Simulation summary

formula & system & functional & remark & result \\
\hline
bare W(110) slab & reaction Hf(NMe2)4 → Hf(NMe2)3* + NMe2* (Hf(NMe2)4 = tetrakis(dimethylamido)hafnium) at a full inhibitor layer of (diethylamino)trimethylsilane (bound by SiMe3(NEt2) → SiC7H18N* + ½ H2; 2.0 per nm²), lateral cell area 1.48 nm², under 10 Pa of gas & transition-state theory on optB88-vdW//r²SCAN+rVV10 & not checked against measurements; an unconfirmed saddle; its electronic state is in doubt; other bonds change too; the inhibitors move aside, over an unknown barrier; with estimated vibrations & log10 of the surface reaction rate constant relative to the adsorbed state, k in s⁻¹, T = 250 °C -12.9 \\
bare amorphous Al2O3 & reaction [C4H12NSi]* + MoCl5 → Cl* + [C4H12NSi]MoCl4* at a full inhibitor layer of (dimethylamino)trimethylsilane (bound by SiMe3(NMe2) → SiC4H12N* + CH3*; 0.9 per nm²), 1.11 nm² cell, gas at 10 Pa & transition-state theory on rev-vdW-DF2//r²SCAN+rVV10 & not checked against measurements; from a constrained structure, not a true saddle; one patch of a glass that a learned potential made; the true top may be higher; with estimated vibrations & log10 of the surface reaction rate constant relative to the adsorbed state, k in s⁻¹, T = 400 °C 0.4 \\